Simulation summary

ωB97M-V/SMD//B3LYP-D4 predicts that the splitting of the germanium model compound Ge(GeH3)3-GeH3 at the Ge-Ge bond by the HF2⁻ anion in water (adduct-free direct pathway, 1 M etchant, 3 added explicit waters) (remark: this method missed its lab check) has a free energy of the pre-reaction complex with respect to the isolated reactants at 25 °C of 29.0 kJ/mol, a Gibbs free energy of the intermediate (bond cleaved, new group on the central atom) relative to the separated reactants at 25 °C of 153.7 kJ/mol, a ΔG(separated reactants → TS2) at 25 °C with 2 H transfers in TS2 of 169.6 kJ/mol and a product-complex free energy at 25 °C, referenced to the free reactants of 40.9 kJ/mol.
LAK gives CsCl-type IrSc (relaxed using the r2SCAN functional) a specific Sharvin conductance, (001) plane of 0.186 ×10¹⁵ S/m², a specific Sharvin conductance, (110) plane of 0.202 ×10¹⁵ S/m² and a specific Sharvin conductance, (111) plane of 0.203 ×10¹⁵ S/m².
DD-PBE0 gives interstitial O in amorphous InGaZnO4 (cooling rate of 270 × 10¹² K/s) (at a site where it rests at charge 0 as a peroxide ion, with O bonded to Ga at 1.98 Å, Ga at 2.12 Å, and O bonded to In at 2.09 Å, In at 2.22 Å) (remark: a learned potential made the glass; not checked against measurements, and a related check on crystals missed; a single hole may be bound too weakly; one site in one model; a lower form of another sort isn't counted) a correlation energy U including structural relaxation of -1.09 eV.
PBEsol on HSE06 geometries gives a copper-on-hafnium substitution (CuHf) in ZrHfO4 (Pc, No. 7) (polar orthorhombic phase, Hf and Zr in alternate (001) planes, charge +2, spin 3/2, about C1 symmetry, nucleus: Cu with 4 O at 1.80 to 1.87 Å, part of the defect, 2.78 Å from the atom with the most spin) (remark: not checked against measurements; a lower, rearranged state exists) an e²Qq/h for ⁶³Cu of 69.6 MHz.
r2SCAN+rVV10 gives Al0.67Sc0.33N, layered hexagonal, buckling suppressed by constraint, La dopant on 8.33% of cation sites (-2% biaxial strain relative to the wurtzite phase's (0001) plane, one Al28Sc16La4N48 SQS cell) an average effective coordination number of Al of 3.4, a mean bond distance of Al to its bonded neighbours of 1.847 angstrom, an average effective coordination number of Sc of 4.0, a mean bond distance of Sc to its bonded neighbours of 2.044 angstrom, an average effective coordination number of La of 4.3 and a mean bond distance of La to its bonded neighbours of 2.301 angstrom.
ωB97X-D3(BJ) gives gaseous BMeCl2⁺ (doublet, cation of: dichloro(methyl)borane) a stockholder (Hirshfeld) charge on B of 0.27 e, a Hirshfeld partial charge on the methyl (Me) ligand of 0.34 e, a minimum Hirshfeld charge on a single Cl atom of 0.17 e, a highest Hirshfeld charge on any Cl atom of 0.22 e, a Hirshfeld spin population on the B atom of 0.14 and a Hirshfeld spin population on CH₃ of 0.51.
r2SCAN+rVV10 gives benzoic acid adsorbed on amorphous Al2O3 surface with an OH density of 7.2 nm⁻² (1.11 nm² periodic slab model) (remark: includes a surface proton's move; one patch of a glass that a learned potential made; the slab has a lower form) an adsorption-induced change in cell dipole moment, positive with the positive end outward of 0.51 e Å, a zero-point energy correction to the adsorption energy of 0.00 eV and an entropy change on adsorption (harmonic approximation, 250 °C, 1 bar) of -208 J/(mol K).
optB88-vdW//rev-vdW-DF2 predicts that RuH(PF3)2(ads) → RuH(PF3)(ads) + PF3(ads) on Ru(0001) (remark: this method puts whole depositions too far uphill; a bond is so stretched that an adsorbate may be little more than its pieces; a ligand is bound by another atom than usual) has a reaction energy E_rxn, non-interacting separate adsorbates of -0.48 eV.
PW6B95-D3(BJ)//ωB97X-D3(BJ) predicts that the gas-phase abstraction NbF5 + SiCl3 → NbF4 + SiCl3F (remark: the same calculation in ωB97M-V missed its lab check on transition metals' reaction enthalpies) has a ΔrH(298 K) of -124.8 kJ/mol.
DFT (PBEsol) predicts that the polar Pca2₁ phase of HfO2 with 18.8 cat.% In and compensating vacancies on 4.69% of O sites (fully relaxed, single Hf26In6O61 SQS) (remark: not checked against measurements) has a bulk modulus K (VRH) of 195 GPa and a Hill shear modulus, GH of 81 GPa.
r2SCAN+rVV10 predicts that single Mn atom on free-standing monolayer 1H-WSe2 with a V_WSe3 vacancy complex (one W and three neighbouring Se, cut from the upper face) (adsorption site on approach from below) has a net atomic charge of Mn from Bader analysis of 0.79 e, a local magnetic moment on the Mn atom from Hirshfeld partitioning of 3.63 μ_B, a total magnetic moment of 3 μ_B, a shortest Mn–Se interatomic distance of 2.40 angstrom and a shortest Mn–W interatomic distance of 2.89 angstrom.
DD-PBE0 gives a-In-Ga-Zn-O (In:Ga:Zn = 1:4:1) containing an O_i defect (remark: a learned potential made the glass; not checked against measurements, and a related check on crystals missed) a standard deviation of the (0/-2) charge transition level over sites of 0.26 eV and a standard deviation over sites of the (0/-2) transition level above the valence band maximum of 0.33 eV.